First-principles data

Within r²SCAN, Hf₂MgCaO₆ (space group P4₂/nmc, no. 137) is found to have a density of 7.15 g/cm³, an energy above competing phases of 39 meV/atom and a cohesive energy of 6.88 eV/atom.
GaBa₄KAs₂Te₃ (space group P2₁/c, no. 14) was studied in r²SCAN+rVV10, where its density equals 4.64 g/cm³, its energy above competing phases equals 59 meV/atom and its cohesive energy equals 3.92 eV/atom.
Within the study of adsorption in HSE06 (starting from r²SCAN's structures), the (001) surface of Sn₄Ni₃ (space group C2/m, no. 12) is found to have an adsorption energy of H by HSE06 of -0.21 eV.
ordered In₀.₈₇₅Al₀.₁₂₅As (space group P2₁2₁2, no. 18) was studied in r²SCAN+rVV10, where its calculated band gap equals 0.42 eV.
Within an optimally tuned hybrid (PBE-based, with a spin-orbit correction), Ba4B11O20F (space group Cmc21) is found to have a calculated excess of the least direct gap over the band gap, by the optimally tuned hybrid of 0.00 eV.
GaTl₂Ni₅ (space group I4/mmm, no. 139) was studied in r²SCAN, where its volume equals 15.8 Å³/atom.
Within r²SCANh, MnMg₂O₄ (space group P4₁22, no. 91) is found to have a calculated least direct gap of 4.04 eV, a density of 3.93 g/cm³ and an energy above competing phases of -11 meV/atom. Experimentally, MnMg2O4 (Fd-3m) has a density of 3630 kg/m³.
Within r²SCAN, W₃TiNaSi₈N₁₆ (space group P-6m2, no. 187) is found to have a density of 5.42 g/cm³, an energy above competing phases of 47 meV/atom, a cohesive energy of 6.09 eV/atom and a states at Fermi level of 0.14 per eV per atom.
Within r²SCAN+rVV10, Ag₃Ca₅ (space group I4/mcm, no. 140) is found to have an elongation of the equilibrium shape of 1, a flatness of the equilibrium shape of 1.13, a share of the equilibrium shape on its main form of face of 26 %, a mean surface energy of the equilibrium shape of 0.73 J/m², a formation energy of a 5 nm particle of -0.071 eV per atom and a sphericity of the equilibrium shape of 0.97.
Within HSE06, AlAuS₂ (space group Pna2₁, no. 33) is found to have a volume of 22.9 Å³/atom.
Within r²SCAN, BaHfSe3 (space group Pnma) is found to have a volume of 27.6 Å³/atom.
Within r²SCAN, against HSE06's band edges, Li_{Zn} in Zn₂PCl (space group I-42d, no. 122) is found to have a defect's donor level, below the conduction-band bottom of 1.72 eV, a defect's acceptor level, above the valence-band top of 1.22 eV and a defect's deepest level, from the nearer band edge of 1.22 eV.
Within HSE06, Ga₄PtCs₆S₁₀ (space group C2/m, no. 12) is found to have a calculated band gap of 3.21 eV.
The (331) surface of TiRu₂Ge (space group Fm-3m, no. 225) was studied in r²SCAN, where its work function equals 4.28 eV.
Sr2Al2O5 (space group Ima2) was studied in r²SCAN, where its energy of formation equals -3.21 eV/atom.
Within HSE06, Bi₄Gd₂O₉ (space group Ibam, no. 72) is found to have a calculated least direct gap of 2.97 eV.
Within r²SCAN, Ti5Nb4Pt6B18 (space group P-3m1) is found to have a volume of 10.3 Å³/atom.
Within r²SCAN, against HSE06's band edges, Fᵢ in dialuminium titanium pentaoxide (space group Cc, no. 9) is found to have a defect's donor level, below the conduction-band bottom of 2.93 eV, a defect's acceptor level, above the valence-band top of 1.96 eV and a defect's deepest level, from the nearer band edge of 1.96 eV.
Within r²SCAN+rVV10, NiGaS2Cl (space group R3m) (remark: the magnetic order is undecided) is found to have a largest atomic moment of 1.50 μB, a magnetisation of 0.00 T and a lead of parallel spins over the best other order of 0.0 meV per magnetic atom.
Within r²SCAN, LiRuO3 (space group C2/m) is found to have a largest atomic moment of 1.43 μB, a magnetisation of 0.00 T and a lead of parallel spins over the best other order of -143 meV per magnetic atom.
K2BaMo2O8 (space group R-3m) was studied in r²SCAN, where its calculated least direct gap equals 5.03 eV.
Tl2CaTe2 (space group R-3m) was studied in optB86b-vdW, where its net moment equals 0.00 μB/atom.
Within r²SCAN, Ti8N7 (space group P-1) is found to have a shear modulus of 167 GPa and a Young's modulus of 414 GPa.
Within r²SCAN, La₂BaSi₂₈N₄₀ (space group P1, no. 1) is found to have an energy above competing phases of 59 meV/atom.
The (21-31) surface of OsRe₃V₃Ge (space group R-3m, no. 166) was studied in r²SCAN, where its surface energy equals 3.09 J/m2.
Within r²SCAN, UTaC2 (space group Pnma) is found to have a volume of 13.3 Å³/atom.
ordered Mg₀.₂Hg₀.₈Se₀.₂S₀.₈ (space group I-4, no. 82) was studied in r²SCAN+rVV10, where its bulk modulus equals 59 GPa.
Cu₄KAs₂ (space group R-3m, no. 166) was studied in r²SCAN, where its shear modulus equals 22 GPa and its Young's modulus equals 59 GPa.
Within r²SCAN, ordered Zn₂Ge₀.₅Si₀.₅O₄ (space group F-43m, no. 216) is found to have a shear modulus of 77 GPa and a Young's modulus of 205 GPa.
Within r²SCAN+rVV10, the (010) surface of Ir2SiS3 (space group Pc) is found to have a work function of 5.20 eV.
V₂AsSe (space group P2₁/m, no. 11) was studied in PBEsol, where its density equals 7.10 g/cm³, its energy above competing phases equals 56 meV/atom and its states at Fermi level equals 0.63 per eV per atom.
Within HSE06, Zn₂MgRb₂Si₂H₁₀ (space group C2/c, no. 15) is found to have a calculated least direct gap of 3.11 eV.